Relaxed structures from a DFT study of Al substituting for Mo at the coincidence interface of tetragonal MoSi2(110) with TiN(001)

They can include metastable forms and reference structures, such as a clean host or a free molecule. Learned potentials proposed many of the starting structures, and made any amorphous part.

A periodic cell (AlMo35N48Si72Ti48), relaxed in r2SCAN with the first 42 atoms held:
204
Lattice="9.0347 0 0 -2.2909 11.755 0 0 0 22.8702" pbc="T T T"
N 0.234 2.967 19.016
N 0.354 5.9 19.038
N 3.402 5.889 19.049
N 6.381 5.885 19.012
N 0.542 8.801 19.038
N 3.549 8.817 19.012
N 6.528 8.812 19.049
N 0.661 11.735 19.016
Ti 1.741 4.432 19.087
Ti 7.868 4.49 19.138
Ti 1.939 7.335 19.089
Ti -1.043 7.367 19.089
Ti 2.062 10.212 19.138
Ti -0.845 10.27 19.087
N 3.169 2.986 19.243
N 6.285 2.974 19.232
Ti 4.832 4.366 19.161
Ti 5.098 10.336 19.161
N -2.274 11.716 19.243
N 3.646 11.728 19.232
Ti 4.453 1.367 19.298
Ti 7.768 1.58 19.298
Ti 4.965 7.351 19.362
Ti 1.593 1.473 19.489
Mo 2.753 3.388 21.63
Mo -1.858 11.313 21.63
Si 2.808 0.728 21.701
Si 0.378 2.219 21.701
Mo 7.155 3.436 21.716
Si 0.463 4.779 21.66
Si 2.681 6.054 21.713
Si 7.207 6.079 21.724
Si 2.723 8.623 21.724
Si 7.25 8.648 21.713
Si 0.433 9.923 21.66
Mo 2.775 11.266 21.716
Si 7.232 0.849 21.844
Si 4.989 2.098 21.844
Si 4.942 4.861 21.774
Si 4.988 9.841 21.774
Mo 0.448 7.351 21.876
Mo 4.965 7.351 21.97
Si 1.574 0.184 1.06
Si 6.096 0.165 1.12
Mo 3.831 1.482 1.098
Mo 8.374 1.509 1.097
Si 1.597 2.806 1.062
Si 6.108 2.826 1.119
Si -0.702 4.117 1.069
Si 3.807 4.094 1.071
Mo 1.568 5.384 1.13
Si -0.684 6.722 1.117
Si 1.562 8.024 1.115
Mo -0.688 9.362 1.129
Si 1.581 10.626 1.071
Si 6.109 10.65 1.068
Mo 6.092 5.384 1.162
Si 3.812 6.724 1.162
Si 6.104 8.023 1.161
Mo 3.822 9.361 1.16
Si 2.716 0.866 3.371
Si 7.245 0.874 3.37
Si 0.443 2.166 3.37
Si 4.948 2.158 3.371
Mo 2.701 3.466 3.374
Mo 7.225 3.462 3.379
Si 0.447 4.781 3.354
Si 4.963 4.785 3.373
Si 2.676 6.074 3.374
Si 7.199 6.081 3.384
Mo 0.433 7.391 3.393
Mo 4.953 7.393 3.401
Si 2.699 8.705 3.379
Si 7.226 8.71 3.382
Si 0.417 10.001 3.367
Si 4.94 10.001 3.366
Mo -1.832 11.319 3.371
Mo 2.674 11.324 3.379
Si 1.566 0.226 5.628
Si 6.086 0.224 5.612
Mo 3.817 1.549 5.649
Mo 8.358 1.532 5.636
Si 1.575 2.843 5.635
Si 6.094 2.848 5.627
Si -0.71 4.136 5.612
Si 3.81 4.136 5.63
Mo 1.559 5.446 5.647
Mo 6.081 5.447 5.648
Si -0.694 6.764 5.643
Si 3.837 6.769 5.626
Si 1.539 8.058 5.638
Si 6.066 8.06 5.647
Mo 3.81 9.376 5.63
Si 1.556 10.684 5.622
Si 6.085 10.688 5.621
Mo -0.703 9.369 5.662
Si 0.409 4.812 7.845
Si 2.695 6.123 7.825
Si 2.714 0.896 7.924
Si 7.242 0.916 7.875
Si 0.429 2.207 7.942
Si 4.933 2.184 7.886
Mo 7.217 3.486 7.873
Si 4.938 4.819 7.91
Si 7.194 6.126 7.93
Mo 0.426 7.431 7.938
Mo 4.923 7.422 7.891
Si 2.68 8.748 7.881
Si 0.393 10.049 7.91
Si 4.934 10.031 7.852
Mo -1.842 11.368 7.908
Mo 2.664 11.373 7.856
Mo 2.679 3.502 7.953
Si 7.209 8.747 7.959
Si 6.122 0.196 10.016
Si 6.051 2.904 10.024
Al 1.519 5.518 10.046
Mo 6.066 5.457 10.034
Mo 3.797 9.424 9.985
Si -0.785 4.176 10.129
Si 1.608 10.709 10.087
Si 6.032 10.717 10.09
Si 1.512 0.312 10.167
Mo 3.905 1.497 10.189
Mo 8.278 1.578 10.208
Si 3.83 4.087 10.238
Si 3.877 6.94 10.184
Si 6.066 8.082 10.192
Si 1.492 8.277 10.159
Mo -0.728 9.492 10.196
Si 1.638 2.746 10.252
Si -0.743 6.889 10.349
Ti 3.422 5.731 12.353
Ti 0.616 11.667 12.443
N 4.53 1.391 12.616
N 7.687 1.488 12.616
Ti 0.262 2.944 12.644
Ti 6.361 3.029 12.644
Ti -2.233 11.737 12.58
Ti 3.14 2.899 12.673
Ti 3.5 8.631 12.73
N -0.881 10.17 12.703
Ti 3.57 11.596 12.66
N 7.847 4.404 12.801
Ti 0.407 5.857 12.803
Ti 6.417 5.931 12.809
N 2.001 7.261 12.824
Ti 0.546 8.748 12.803
Ti 6.566 8.84 12.77
N 2.084 10.21 12.792
N 5.155 10.286 12.806
N 1.606 1.426 12.856
N 4.803 4.343 12.887
N 1.795 4.415 12.861
N -1.081 7.31 12.857
N 4.962 7.299 12.869
Ti 1.596 1.43 14.838
Ti 4.609 1.444 14.824
Ti 7.622 1.437 14.809
N 0.195 2.906 14.836
N 6.209 2.9 14.844
N 0.542 8.787 14.85
N 3.548 8.799 14.841
Ti 2.139 10.278 14.847
N 0.709 11.728 14.836
N 3.723 11.746 14.832
N 6.741 11.735 14.832
N 3.198 2.9 14.864
Ti 1.808 4.385 14.893
Ti 4.794 4.379 14.866
Ti 7.796 4.363 14.878
N 3.387 5.835 14.895
N 6.386 5.846 14.867
N 0.368 5.851 14.866
Ti -1.057 7.326 14.903
Ti 1.984 7.298 14.897
Ti 4.957 7.313 14.873
N 6.553 8.808 14.856
Ti -0.886 10.279 14.896
Ti 5.122 10.287 14.854
Ti 3.019 0.031 17.015
Ti 6.011 0.009 17.017
Ti 9.031 0.01 17.021
N 1.595 1.458 17.019
N 7.618 1.454 17.048
Ti 0.17 2.889 17.006
Ti 3.192 2.908 17.032
Ti 6.207 2.894 17.047
N 1.794 4.393 17.024
N 7.808 4.387 17.032
Ti 0.376 5.867 16.971
Ti 3.423 5.881 17.04
Ti 6.373 5.875 16.996
N -1.056 7.348 17.015
N 1.964 7.331 17.013
N 4.964 7.337 17.029
Ti 0.536 8.816 16.959
Ti 3.564 8.795 16.999
Ti 6.513 8.796 17.003
N -0.889 10.283 17.004
N 2.124 10.285 17.018
N 5.14 10.297 17.04
N 4.604 1.461 17.053
N 4.795 4.376 17.059

A slab (AlMo35N48Si72Ti48), relaxed in r2SCAN with the first 42 atoms held:
204
Lattice="9.0347 0 0 -2.2909 11.755 0 0 0 33.37" pbc="T T F"
N 0.235 2.967 12.846
N 6.382 5.885 12.843
N 3.549 8.816 12.843
N 0.661 11.734 12.846
Ti 1.741 4.432 12.917
N 0.354 5.9 12.868
N 3.402 5.889 12.88
Ti 1.939 7.334 12.92
Ti -1.043 7.367 12.92
N 0.542 8.801 12.868
N 6.528 8.812 12.88
Ti -0.845 10.269 12.917
Ti 4.832 4.366 12.992
Ti 7.868 4.489 12.969
Ti 2.062 10.212 12.969
Ti 5.098 10.335 12.992
Ti 4.453 1.366 13.128
Ti 7.769 1.58 13.128
N 3.169 2.985 13.073
N 6.285 2.974 13.062
N -2.274 11.716 13.073
N 3.646 11.727 13.062
Ti 4.965 7.35 13.192
Ti 1.593 1.473 13.319
Si 2.808 0.728 15.532
Si 0.379 2.218 15.532
Mo 2.753 3.388 15.46
Mo 7.155 3.435 15.546
Si 0.463 4.778 15.491
Si 2.681 6.053 15.543
Si 7.25 8.648 15.543
Si 0.433 9.923 15.491
Mo -1.858 11.313 15.46
Mo 2.775 11.266 15.546
Si 4.943 4.86 15.604
Si 7.207 6.079 15.554
Si 2.724 8.622 15.554
Si 4.988 9.841 15.604
Si 7.232 0.849 15.675
Si 4.99 2.097 15.675
Mo 0.448 7.35 15.706
Mo 4.965 7.35 15.801
N 1.593 1.473 6.526
N 1.776 4.408 6.538
N 4.787 4.405 6.546
N 7.796 4.406 6.53
N -1.058 7.349 6.526
N 1.954 7.352 6.526
N 4.965 7.351 6.494
N -0.88 10.293 6.538
N 2.135 10.295 6.53
N 5.143 10.296 6.546
N 4.609 1.474 6.563
N 7.612 1.472 6.563
Ti 3.01 0.012 6.715
Ti 6.024 0.009 6.737
Ti 9.03 0.007 6.733
Ti 0.177 2.934 6.715
Ti 3.192 2.939 6.733
Ti 6.198 2.937 6.737
Ti 0.357 5.873 6.689
Ti 3.375 5.879 6.695
Ti 6.377 5.875 6.691
Ti 0.539 8.828 6.689
Ti 3.553 8.826 6.691
Ti 6.555 8.822 6.695
N -0.002 0.009 8.731
N 3.007 0.005 8.704
N 6.019 0.007 8.74
Ti 1.593 1.473 8.709
N 0.179 2.941 8.704
N 3.188 2.937 8.731
N 6.203 2.939 8.74
Ti 1.784 4.413 8.734
Ti 4.787 4.408 8.746
Ti 7.793 4.406 8.713
N 0.357 5.878 8.665
N 3.376 5.879 8.685
N 6.379 5.879 8.68
Ti 1.952 7.344 8.713
Ti -1.057 7.357 8.713
Ti 4.965 7.351 8.668
N 0.538 8.823 8.665
N 3.552 8.822 8.68
N 6.554 8.822 8.685
Ti -0.888 10.288 8.734
Ti 2.138 10.296 8.713
Ti 5.143 10.293 8.745
Ti 4.612 1.475 8.763
Ti 7.61 1.471 8.763
Ti 0.01 0.03 10.844
Ti 3.003 0.033 10.815
Ti 0.184 2.913 10.815
Ti 3.177 2.916 10.843
Ti 0.354 5.874 10.783
Ti 3.423 5.909 10.82
Ti 6.372 5.891 10.813
N 1.954 7.344 10.835
N -1.058 7.357 10.835
N 4.965 7.35 10.835
Ti 0.542 8.827 10.783
Ti 3.558 8.81 10.813
Ti 6.507 8.792 10.82
Ti 5.998 0.01 10.877
N 1.593 1.473 10.878
N 4.605 1.479 10.937
N 7.617 1.467 10.937
Ti 6.223 2.936 10.877
N 1.788 4.414 10.852
N 4.79 4.394 10.89
N 7.801 4.409 10.863
N -0.892 10.287 10.852
N 2.129 10.292 10.863
N 5.141 10.307 10.889
Si 6.106 0.144 17.829
Si 1.582 0.162 17.77
Mo 3.841 1.458 17.799
Mo 8.382 1.486 17.8
Si 1.605 2.781 17.769
Si 6.115 2.801 17.828
Si -0.693 4.095 17.775
Si 3.816 4.072 17.778
Mo 1.577 5.36 17.829
Si -0.676 6.699 17.822
Si 1.571 8.002 17.822
Mo -0.681 9.34 17.831
Si 1.588 10.605 17.779
Si 6.115 10.627 17.778
Mo 6.101 5.362 17.863
Si 3.82 6.701 17.867
Si 6.112 8.002 17.869
Mo 3.83 9.339 17.864
Si 2.731 0.821 20.085
Si 7.256 0.828 20.085
Si 0.457 2.123 20.083
Si 4.966 2.116 20.085
Mo 2.718 3.421 20.075
Mo 7.238 3.423 20.082
Si 0.461 4.738 20.066
Si 4.978 4.741 20.082
Si 2.693 6.032 20.081
Si 7.216 6.039 20.093
Mo 0.448 7.349 20.094
Mo 4.967 7.349 20.104
Si 2.714 8.664 20.093
Si 7.24 8.668 20.094
Si 0.435 9.96 20.079
Si 4.954 9.96 20.084
Mo -1.82 11.278 20.078
Mo 2.691 11.28 20.087
Si 1.588 0.16 22.348
Si 6.107 0.163 22.349
Mo 8.371 1.476 22.343
Si 1.6 2.781 22.344
Si 6.118 2.782 22.349
Si -0.689 4.073 22.331
Si 3.838 4.077 22.346
Mo 1.581 5.388 22.337
Si 3.853 6.707 22.338
Mo 3.833 9.308 22.347
Si 6.097 10.621 22.349
Mo 3.847 1.484 22.354
Mo 6.099 5.388 22.354
Si -0.674 6.701 22.353
Si 1.566 8.001 22.351
Si 6.085 8 22.358
Mo -0.68 9.3 22.357
Si 1.58 10.623 22.35
Si 0.455 4.735 24.536
Si 2.709 6.045 24.535
Si 2.749 0.822 24.629
Si 7.269 0.825 24.635
Si 0.459 2.111 24.634
Si 4.981 2.11 24.63
Mo 2.714 3.449 24.628
Mo 7.258 3.441 24.604
Si 4.992 4.741 24.642
Si 7.208 6.039 24.642
Mo 0.452 7.333 24.63
Mo 4.944 7.34 24.605
Si 2.708 8.671 24.636
Si 7.221 8.672 24.633
Si 0.419 9.961 24.632
Si 4.934 9.958 24.636
Mo -1.827 11.271 24.584
Mo 2.705 11.266 24.585
Mo 3.891 1.447 26.763
Mo 8.405 1.476 26.782
Al 1.583 5.391 26.772
Mo 6.101 5.39 26.79
Mo -0.723 9.335 26.765
Mo 3.797 9.306 26.782
Si 1.584 0.126 26.882
Si 6.118 0.134 26.873
Si 1.685 2.645 26.909
Si 6.165 2.763 26.905
Si -0.74 4.046 26.901
Si 3.934 3.962 26.916
Si 3.906 6.735 26.902
Si -0.767 6.819 26.917
Si 6.037 8.018 26.907
Si 1.483 8.137 26.91
Si 6.085 10.648 26.875
Si 1.585 10.656 26.883

A slab (AlMo35N48Si72Ti48), relaxed in r2SCAN with the first 42 atoms held:
204
Lattice="9.0347 0 0 -2.2909 11.755 0 0 0 33.37" pbc="T T F"
N 0.235 2.967 12.846
N 6.382 5.885 12.843
N 3.549 8.816 12.843
N 0.661 11.734 12.846
Ti 1.741 4.432 12.917
N 0.354 5.9 12.868
N 3.402 5.889 12.88
Ti 1.939 7.334 12.92
Ti -1.043 7.367 12.92
N 0.542 8.801 12.868
N 6.528 8.812 12.88
Ti -0.845 10.269 12.917
Ti 4.832 4.366 12.992
Ti 7.868 4.489 12.969
Ti 2.062 10.212 12.969
Ti 5.098 10.335 12.992
Ti 4.453 1.366 13.128
Ti 7.769 1.58 13.128
N 3.169 2.985 13.073
N 6.285 2.974 13.062
N -2.274 11.716 13.073
N 3.646 11.727 13.062
Ti 4.965 7.35 13.192
Ti 1.593 1.473 13.319
Si 2.808 0.728 15.532
Si 0.379 2.218 15.532
Mo 2.753 3.388 15.46
Mo 7.155 3.435 15.546
Si 0.463 4.778 15.491
Si 2.681 6.053 15.543
Si 7.25 8.648 15.543
Si 0.433 9.923 15.491
Mo -1.858 11.313 15.46
Mo 2.775 11.266 15.546
Si 4.943 4.86 15.604
Si 7.207 6.079 15.554
Si 2.724 8.622 15.554
Si 4.988 9.841 15.604
Si 7.232 0.849 15.675
Si 4.99 2.097 15.675
Mo 0.448 7.35 15.706
Mo 4.965 7.35 15.801
Al 1.783 4.395 4.671
N -1.062 7.357 6.528
N 4.965 7.356 6.494
N -0.878 10.295 6.547
N 2.134 10.296 6.539
N 1.585 1.448 6.552
N 4.617 1.469 6.565
N 7.612 1.466 6.564
N 1.779 4.407 6.581
N 4.809 4.409 6.577
N 7.774 4.401 6.561
Ti 0.31 5.897 6.626
Ti 3.432 5.929 6.648
N 1.961 7.379 6.554
N 5.145 10.296 6.553
Ti 2.999 0.004 6.718
Ti 6.032 0.014 6.741
Ti 0.117 2.885 6.675
Ti 3.248 2.921 6.672
Ti 6.205 2.946 6.742
Ti 6.371 5.865 6.697
Ti 0.55 8.839 6.691
Ti 3.549 8.837 6.694
Ti 6.547 8.816 6.698
Ti -2.29 11.75 6.736
Ti 1.781 4.416 8.636
N 0.001 0.01 8.735
N 3.003 0.003 8.706
N 6.02 0.005 8.745
Ti 1.607 1.492 8.704
N 0.178 2.938 8.69
N 3.19 2.941 8.714
N 6.205 2.94 8.742
Ti 7.809 4.415 8.722
N 0.357 5.878 8.651
N 3.378 5.881 8.669
N 6.377 5.878 8.684
Ti 1.944 7.327 8.708
Ti -1.051 7.359 8.72
Ti 4.973 7.362 8.675
N 0.541 8.825 8.667
N 3.55 8.822 8.683
N 6.554 8.824 8.688
Ti -0.895 10.283 8.74
Ti 2.143 10.302 8.72
Ti 4.606 1.469 8.771
Ti 7.606 1.461 8.772
Ti 4.772 4.401 8.754
Ti 5.141 10.293 8.752
Ti 0.015 0.034 10.847
Ti 3.002 0.033 10.817
Ti 0.182 2.914 10.82
N 1.788 4.413 10.839
Ti 0.356 5.871 10.797
Ti 3.422 5.908 10.828
Ti 6.371 5.888 10.812
N 1.953 7.342 10.833
N 4.961 7.347 10.836
N -1.057 7.354 10.834
Ti 0.542 8.827 10.783
Ti 3.553 8.806 10.816
Ti 6.509 8.788 10.82
Ti 5.998 0.015 10.873
N 1.593 1.474 10.878
N 4.603 1.482 10.935
N 7.619 1.468 10.937
Ti 3.177 2.92 10.861
Ti 6.224 2.939 10.882
N 4.789 4.395 10.891
N 7.803 4.409 10.865
N -0.891 10.287 10.855
N 2.129 10.292 10.866
N 5.141 10.306 10.893
Si 6.105 0.144 17.829
Si 1.581 0.163 17.77
Mo 3.84 1.458 17.797
Mo 8.381 1.487 17.798
Si 1.605 2.783 17.771
Si 6.115 2.802 17.83
Si -0.692 4.096 17.778
Si 3.815 4.073 17.78
Mo 1.576 5.361 17.828
Si -0.676 6.699 17.823
Si 1.571 8.002 17.824
Mo -0.682 9.341 17.828
Si 1.586 10.605 17.779
Si 6.114 10.627 17.779
Mo 6.1 5.362 17.86
Si 3.817 6.699 17.87
Si 6.111 8 17.872
Mo 3.829 9.338 17.861
Si 2.729 0.822 20.085
Si 7.254 0.829 20.083
Si 0.454 2.124 20.082
Si 4.964 2.117 20.086
Mo 2.717 3.417 20.067
Mo 7.238 3.424 20.083
Si 0.462 4.74 20.081
Si 4.974 4.741 20.08
Si 2.688 6.03 20.096
Si 7.215 6.038 20.091
Mo 4.963 7.348 20.105
Mo 0.445 7.353 20.086
Si 2.712 8.661 20.093
Si 7.238 8.666 20.095
Si 0.433 9.959 20.079
Si 4.953 9.959 20.082
Mo -1.823 11.279 20.073
Mo 2.69 11.278 20.082
Si 1.586 0.159 22.345
Si 6.103 0.164 22.345
Mo 3.845 1.48 22.349
Mo 8.366 1.473 22.34
Si 1.591 2.788 22.338
Si 6.116 2.786 22.345
Si 3.828 4.083 22.339
Mo 1.579 5.387 22.333
Mo 6.096 5.387 22.345
Si -0.67 6.694 22.345
Si 1.57 7.993 22.345
Mo 3.832 9.31 22.343
Si 1.576 10.623 22.347
Si 6.096 10.619 22.345
Si -0.676 4.081 22.365
Si 3.834 6.697 22.371
Si 6.08 7.996 22.354
Mo -0.683 9.303 22.352
Si 2.743 0.824 24.634
Si 7.262 0.827 24.627
Si 0.447 2.109 24.612
Si 4.97 2.115 24.636
Mo 2.713 3.432 24.584
Mo 7.254 3.439 24.611
Si 4.985 4.743 24.611
Si 7.207 6.036 24.612
Mo 0.445 7.348 24.586
Mo 4.939 7.341 24.613
Si 2.714 8.672 24.614
Si 7.225 8.666 24.639
Si 0.418 9.957 24.637
Si 4.934 9.955 24.628
Mo -1.827 11.264 24.586
Mo 2.698 11.272 24.586
Si 0.496 4.759 24.677
Si 2.662 6.019 24.678
Si 6.086 0.15 26.85
Mo 3.846 1.501 26.782
Mo 8.377 1.455 26.777
Si 1.614 2.722 26.819
Si 3.849 4.076 26.809
Mo 6.095 5.389 26.762
Si -0.688 6.7 26.81
Si 1.547 8.054 26.821
Mo -0.685 9.278 26.784
Mo 3.819 9.326 26.778
Si 1.565 0.136 26.878
Si 6.15 2.814 26.899
Si -0.708 4.073 26.883
Si 3.864 6.708 26.884
Si 6.044 7.964 26.901
Si 1.596 10.644 26.878
Si 6.111 10.631 26.851
